First-principles data

* Co3NiAl2 [#8], biaxially strained by +0.8% in the (100) plane: HSE06 hybrid DFT density of states within about 0.2 eV of the Fermi level 0.252 states/eV per atom, spin polarisation near the Fermi level -15.02 %, largest spin moment on one atom 1.793 μB
* NiRuF6 [#149]: DFT (PBEsol) density of states within about 0.2 eV of the Fermi level 0.587 states/eV per atom, spin polarisation near the Fermi level -99.91 %, largest spin moment on one atom 1.642 μB
* NbNi6Si [#123]: DFT (PBEsol) density of states within about 0.2 eV of the Fermi level 0.590 states/eV per atom
* W2Si [#162], (0001) plane strained biaxially by +2%, remaining dimensions unchanged: DFT (PBEsol) density of states within about 0.2 eV of the Fermi level 0.435 states/eV per atom, energy relative to the unstrained cell 15.46 meV/atom, mean in-plane stress, positive in tension 6.847 GPa
* InAlNSb [#156]: vdW-DF3-opt1 density of states within about 0.2 eV of the Fermi level 0.292 states/eV per atom
* Mn4N [#221], uniaxially strained by -1.6% along [111]: DFT-LDA density of states within about 0.2 eV of the Fermi level 0.915 states/eV per atom, spin polarisation near the Fermi level 53.88 %, largest spin moment on one atom 2.581 μB, energy relative to the unstrained cell 3.216 meV/atom, uniaxial stress, positive in tension -6.733 GPa [experiment: unstrained Mn4N (Pm-3m): ordered moment 3.7 μB (for Mn, 300 K, corner Mn site, neutron diffraction)]
* Ba2CaNbS6 [#12], under 2 GPa: optPBE-vdW density of states within about 0.2 eV of the Fermi level 0.685 states/eV per atom
* Y3ZnN [#123]: WC density of states within about 0.2 eV of the Fermi level 1.041 states/eV per atom